First-principles data

We ran HSE03 on monoclinic RbLiZnO2 in C2/m and found that its calculated band gap is 3.58 eV.